DFT results

| formula | space group | functional | result |
|---|---|---|---|
| Ta4Nb5Pt2 | C2/m | DFT (r2SCAN) | interband contribution to ε_2 at 0.5 eV 140; interband contribution to ε_2 at 0.75 eV 94; interband contribution to ε_2 at 1 eV 70; interband contribution to ε_2 at 1.25 eV 51; interband contribution to ε_2 at 1.5 eV 40; interband contribution to ε_2 at 2 eV 28 |
| Y5Ir2Sb | I4/mcm | DFT (r2SCAN) | interband contribution to ε_2 at 0.5 eV 52; interband contribution to ε_2 at 0.75 eV 43; interband contribution to ε_2 at 1 eV 28; interband contribution to ε_2 at 1.25 eV 23; interband contribution to ε_2 at 1.5 eV 21; interband contribution to ε_2 at 2 eV 16 |
| Sn4SbTe2S | P2/m, No. 10 | r²SCAN+rVV10 | interband contribution to ε_2 at 0.5 eV 22; interband contribution to ε_2 at 0.75 eV 13; interband contribution to ε_2 at 1 eV 22; interband contribution to ε_2 at 1.25 eV 47; interband contribution to ε_2 at 1.5 eV 56; interband contribution to ε_2 at 2 eV 42 |
| Al4IrRuNi2 | R-3m, No. 166 | DFT (r2SCAN) | interband contribution to ε_2 at 3 eV 10; interband contribution to ε_2 at 5 eV 5.5 |
| Ga2Ta5Sb | Fmmm, No. 69 | DFT (r2SCAN) | interband contribution to ε_2 at 3 eV 17; interband contribution to ε_2 at 5 eV 11 |
| CaYPdGa | F-43m | DFT (r2SCAN) | interband contribution to ε_2 at 3 eV 11; interband contribution to ε_2 at 5 eV 7.1 |
| V4Si2C | Pbam | DFT (r2SCAN) | interband contribution to ε_2 at 0.5 eV 49; interband contribution to ε_2 at 0.75 eV 39; interband contribution to ε_2 at 1 eV 33; interband contribution to ε_2 at 1.25 eV 30; interband contribution to ε_2 at 1.5 eV 27; interband contribution to ε_2 at 2 eV 26 |
| NiLaPO | P4/nmm, No. 129 | DFT (r2SCAN) | interband contribution to ε_2 at 0.5 eV 1.5; interband contribution to ε_2 at 0.75 eV 0.40; interband contribution to ε_2 at 1 eV 0.47; interband contribution to ε_2 at 1.25 eV 0.82; interband contribution to ε_2 at 1.5 eV 5.0; interband contribution to ε_2 at 2 eV 4.4 |